Computed values

Q: What does r2SCAN+rVV10 give for Cmcm TiSi2(010) on Fm-3m SrO(100), fit 2?
A: The minimum atom–atom distance between film and substrate is 1.79 Å.

Task: estimate the r2SCAN+rVV10 with HSE06 band edges result for K2PtCl4 (111) with a NaF (100) overlayer, fit 2.
Answer: valence band offset Ev(film) − Ev(substrate) -2.71 eV and conduction band offset Ec(film) − Ec(substrate) 3.05 eV

Q: What does r2SCAN+rVV10 with HSE06 band edges give for TiTe2 (0001) on a cubic ZnS (111)A substrate (remark: this method failed a lab check: a barrier's change between two metals on one substrate)?
A: The n-type SBH is 2.85 eV and the p-type SBH is 0.558 eV.

Task: estimate the r²SCAN result for the Cu/BP (001) contact.
Answer: interface energy 1.35 J/m^2

Task: estimate the r2SCAN+rVV10 result for a CaTiO3 (100)/Ga2AsP (112) [zincblende (110)] junction, fit 3.
Answer: interface separation energy 1.29 J/m^2, minimum atom–atom distance between film and substrate 1.97 Å and potential step due to the interface dipole -1.35 eV

Q: What does r2SCAN+rVV10 give for a MoB2 (10-11)/hexagonal CdSe (10-10) junction (remark: this method failed a lab check: work of separation)?
A: The interface separation energy is 1.72 J/m^2.

Task: estimate the r2SCAN+rVV10 with HSE06 band edges result for ZnF2 (100) with a ZnSe (110) overlayer.
Answer: valence band offset Ev(film) − Ev(substrate) 4.03 eV and conduction band offset Ec(film) − Ec(substrate) 0.218 eV

Task: estimate the HSE06 with r2SCAN's spin-orbit shift result for HfSeS/Mo0.5W0.5Te2 bilayer.
Answer: theoretical energy gap of the bottom layer 1.29 eV and theoretical energy gap of the top layer 1.41 eV

Q: What does HSE give for Cd16O3S13 [P-4m2, tetragonal]?
A: The theoretical Eg (direct) is 1.47 eV and the theoretical Eg^SOC is 1.45 eV.

Q: What does r2SCAN+rVV10 with HSE06 band edges give for FeCo (110) on a B (11-20) substrate (remark: this method failed a lab check: a barrier's change between two metals on one substrate)?
A: The n-type SBH is 2.12 eV and the p-type SBH is -0.0647 eV.

Task: estimate the r2SCAN+rVV10 with HSE06 band edges result for SrCN2 (01-12) with a SrF2 (110) overlayer.
Answer: valence band offset Ev(film) − Ev(substrate) -4.81 eV and conduction band offset Ec(film) − Ec(substrate) -0.147 eV

Q: What does r2SCAN+rVV10 give for a BaF2 (110)/Mg2Si (110) junction, fit 3?
A: The interface separation energy is 1.07 J/m^2, the minimum atom–atom distance between film and substrate is 1.98 Å and the potential step due to the interface dipole is -2.69 eV.

Q: What does r2SCAN+rVV10 give for a Pt6Si5 (001)/Ar (111) junction (remark: this method failed a lab check: work of separation)?
A: The interface separation energy is 0.180 J/m^2.

Q: What does r2SCAN+rVV10 give for a NaCl (100)/AlInP2 (112) [zincblende (110)] junction, fit 3?
A: The interface separation energy is 0.370 J/m^2, the minimum atom–atom distance between film and substrate is 2.36 Å and the potential step due to the interface dipole is -1.85 eV.

Task: estimate the r²SCAN result for the PdSi/SiGe (100) contact.
Answer: interface energy 1.07 J/m^2

Task: estimate the r2SCAN+rVV10 result for an AgCl (100)/InGa3N4 (010) [wurtzite (11-20)] junction.
Answer: interface separation energy 1.36 J/m^2, minimum atom–atom distance between film and substrate 2.19 Å and potential step due to the interface dipole -0.162 eV

Task: estimate the r2SCAN+rVV10 result for Pnma NiGe(101) on P42/mnm GeO2(110).
Answer: minimum atom–atom distance between film and substrate 1.92 Å and potential step due to the interface dipole -1.77 eV

Task: estimate the r2SCAN+rVV10 result for R-3m Sb(0001) on P42/mnm GeO2(100) (remark: this method failed a lab check: work of separation).
Answer: interface separation energy 0.307 J/m^2

Task: estimate the r²SCAN result for DyB2C [P42/mbc, tetragonal] (remark: 4f moments left out).
Answer: magnetic moment 0.00 μB/atom

Q: What does r²SCAN give for silicon(IV) oxide (SiO2) [Pn-3m, cubic]?
A: The mass per unit volume is 3.71 g/cm³, the energy relative to the most stable decomposition products is 338 meV/atom and the cohesive energy Ec is 6.13 eV per atom.
In the lab, SiO2 (phase not stated) shows a density of 2.65 g/cm³ (crystalline). In the lab, SiO2 (quartz, P3121) shows a cohesive energy of 1851 kJ/mol (0 K).

Task: estimate the r2SCAN+rVV10 with HSE06 band edges result for Cu3Al (100) on a PtS2 (0001) substrate (remark: this method failed a lab check: a barrier's change between two metals on one substrate).
Answer: n-type SBH 0.555 eV and p-type SBH 0.645 eV

Task: estimate the r2SCAN+rVV10 with HSE06 band edges result for Ni(001) on ZnGa2O4(001) (spinel structure).
Answer: n-type SBH 1.09 eV

Q: What does r²SCAN give for LuAl [Pm-3m, cubic]?
A: The mass per unit volume is 7.88 g/cm³, the energy relative to the most stable decomposition products is 30 meV/atom, the cohesive energy Ec is 4.38 eV per atom and the electronic density of states at the Fermi level N(EF) is 0.37 per eV per atom.

Q: What does r2SCAN+rVV10 give for an Ag2BaSnS4 (001)/MnF2 (110) junction?
A: The interface separation energy is 0.679 J/m^2, the minimum atom–atom distance between film and substrate is 2.53 Å and the potential step due to the interface dipole is -0.388 eV.